Calculated properties

Crystal  System  Method  Remark  Peak absorption cross section at the oxygen K edge (1st peak out of 2) [Mb]  Cross section at the 2nd of 2 maxima in the O K-edge NEXAFS [Mb]
non-crystalline InGaZnO4  O atom (neighbours Ga at 1.89 Å (which has 4 O), Ga at 2.05 Å (5 O), In at 2.32 Å (5 O), In at 2.35 Å (5 O); 2.8 Å from the defect) at an O vacancy (charge 0; the missing O was bonded to 3 In and 1 Zn; nearest metals Zn at 1.6 Å, In at 1.6 Å, In at 2.3 Å, In at 2.5 Å and Ga at 3.6 Å), broadening width 1 eV, energies corrected to reproduce the experimental peak in ZnO  r2SCAN with half a core hole  not checked against measurements; a learned potential made the glass  1.35  0.86